Calculated properties

| Formula | System | Functional | Remark | Result |
|---|---|---|---|---|
| β-phase Si<sub>3</sub>N<sub>4</sub>(0001), clean and reconstructed | one impact of a neutral 35 eV Ar atom, perpendicular impact aimed 0.1 Å from the highest Si atom, trajectory 0.10 Å from an Si lying 0.6 Å below the top and 1.66 Å from an N at the top, slab temperature 0 K | r2SCAN molecular dynamics | one trajectory, not a mean | final E<sub>k</sub>(remaining atoms) at t = 285 fs 4.98 eV; end-of-run PE gain (after 285 fs) 5.94 eV; final energy loss to the surrounding solid through damping after 285 fs 22.18 eV |
| bare Si(100)-p(2×2) surface with asymmetric dimers | one impact of a neutral 50 eV Ar atom, incident at 55° from the normal, on a line that passes 1.52 Å from Si 0.7 Å below the top and 1.34 Å from Si 1.4 Å below the top, slab at 0 K | r2SCAN molecular dynamics | one trajectory, not a mean | final E<sub>k</sub>(remaining atoms) at t = 363 fs 6.01 eV; end-of-run PE gain (after 363 fs) 14.43 eV; final energy loss to the surrounding solid through damping after 363 fs 9.28 eV |
| fluorinated monoclinic HfO2(-111), with 18.3 F per nm² | one impact of a neutral 50 eV Ar atom, incident along the normal, aimed at a point 0.1 Å from the highest atom, which is F, on a line that passes 0.08 Å from F 1.8 Å above the top and 0.69 Å from Hf at the top, slab at 0 K | r2SCAN molecular dynamics | one trajectory, not a mean | final E<sub>k</sub>(remaining atoms) at t = 529 fs 4.01 eV; end-of-run PE gain (after 529 fs) 12.81 eV; final energy loss to the surrounding solid through damping after 529 fs 14.03 eV |
| monolayer of WS2 | one impact of a neutral 5 eV Cl atom, incident along the normal, aimed at a point 0.1 Å from the highest W atom, on a line that passes 1.77 Å from S at the top and 1.80 Å from S at the top, slab at 0 K | r2SCAN molecular dynamics | one trajectory, not a mean | final E<sub>k</sub>(remaining atoms) at t = 207 fs 1.78 eV; end-of-run PE gain (after 207 fs) 1.34 eV; final energy loss to the surrounding solid through damping after 207 fs 0.01 eV |